Calculated properties

tetragonal Rh2WO6 (#136); GGA-PBEsol; net magnetic moment μ 0.00 μB per atom
cubic U3NbC4 (#221); r2SCAN+rVV10; surface energy γ of the lowest-energy face in its most stable termination 1.91 J/m^2; work function Φ for the most stable facet and termination 2.20 eV
rhombohedral Ba4HfO6 (#167), interstitial C; r2SCAN meta-GGA (remark: with one O atom pushed out of its site); binding energy of a single interstitial C atom -3.71 eV; ΔV on adding one C atom 15.5 Å³
monoclinic Na2Mg2O3 (#14); r2SCAN meta-GGA; ε_elec from r2SCAN 2.74
orthorhombic HfSnO3 (#38), (122)-oriented surface; r2SCAN+rVV10; specific surface energy 1.11 J/m^2
monoclinic Ba6La2Fe4O15 (#9), O self-interstitial; r2SCAN+U; binding energy of a single interstitial O atom 0.12 eV; ΔV on adding one O atom 3.8 Å³; M_tot(host cell + one O atom) − M_tot(host cell) 0.00 Bohr magnetons; absolute value of the volume change upon addition of a single oxygen atom 3.84 Å³
monoclinic ordered ZnSn0.5Si0.5N2 (#7); derived from a search for surface states (r2SCAN+rVV10) (remark: may differ on a face or cut of like energy); semi-local surface gap normalised to the bulk value, E_g,surf/E_g,bulk 63 %
orthorhombic Zr3CuN (#63); r2SCAN meta-GGA; bulk modulus B_0 153 GPa
monoclinic Tc2P3 (#12); r2SCAN meta-GGA; cell volume per atom 14.3 Å^3/atom
Ag24SbP7Se32 (Cm); r2SCANh; formation energy from the elements -0.20 eV/atom
ZrNbC (Pnma); r2SCAN meta-GGA; formation energy from the elements -0.61 eV/atom
orthorhombic HfVW (#74), (010)-oriented surface; r2SCAN meta-GGA; WF 3.82 eV
tetragonal SrLaAlO4 (#107); HSE06 hybrid DFT; formation energy from the elements -3.26 eV/atom
orthorhombic Nd3Cu4Ge4 (#71); GGA-PBEsol (remark: 4f moments left out); net magnetic moment μ 0.00 μB per atom
orthorhombic Mn3FeGe2 (#72); r2SCAN meta-GGA; maximum magnetic moment on an individual atom 3.72 Bohr magnetons; saturation magnetisation μ_0M_s 0.00 T; magnitude of the spin polarization at the Fermi level 0.00 %; energetic preference for ferromagnetism over the lowest-lying alternative ordering -18 meV per magnetic atom
CaTe (P63/mmc); r2SCAN+rVV10; formation energy from the elements -1.88 eV/atom; vs experiment: CaTe (Fm-3m): formation enthalpy -272.1 kJ/mol
tetragonal Ba2Nb5O9 (#123); r2SCAN meta-GGA; rigidity modulus 116 GPa; elastic modulus (E) 290 GPa
monoclinic IrTe2 (#12), (20-1)-oriented surface; RPBE; DFT-RPBE OOH adsorption energy 3.876 eV
cubic Co2AuTe4 (#227); r2SCAN+rVV10; theoretical band gap 0.00 eV
Mg3NiO4 (I4/mmm); r2SCAN+U; net magnetic moment μ 0.00 μB per atom
rhombohedral NaSc3S4 (#166); r2SCAN meta-GGA; bulk modulus B_0 74 GPa
trigonal CaAg2Se2 (#164); r2SCANh; theoretical band gap 1.58 eV
monoclinic Ag2CdSiS4 (#7), (010)-oriented surface; r2SCAN meta-GGA; valence band maximum below the vacuum level 5.95 eV
triclinic ordered Ag2GaBSe0.125S3.875 (#1); r2SCANh; theoretical energy gap including spin-orbit interaction 2.75 eV; density 4.75 g/cm³; signed distance to the hull of all other phases (positive above) 25 meV/atom
monoclinic Ca2Sn3O8 (#12); an optimally tuned hybrid (PBE-based); tuned fraction of short-range exact exchange 26.4 %; position variance ⟨r²⟩ − ⟨r⟩² of the tuning Wannier function 0.97 Å²
tetragonal HfMnPt6 (#123); r2SCAN meta-GGA; bulk modulus B_0 236 GPa
rhombohedral SrBiFeTiO6 (#146), (11-20)-oriented surface; r2SCAN+U; E_ads(H) on an anion -1.55 eV
orthorhombic MgCoGe2 (#63); r2SCAN meta-GGA; bulk modulus B_0 105 GPa
Ge3P4 (P-43m); HSE06 hybrid DFT; theoretical min. direct gap 0.77 eV
triclinic GaO(CH4N2)(CH4PO3N2)(CH5PO3N2)2(OH)2 (#1); r2SCAN+rVV10; cell volume per atom 8.8 Å^3/atom
NiAs-type PtBi (#194), (20-21)-oriented surface; r2SCAN meta-GGA; WF 4.43 eV
Cu2CdGeTeSe3 (Cm), (010) surface; r2SCAN meta-GGA; r2SCAN-calculated energy of nondissociative adsorption of H2 -0.08 eV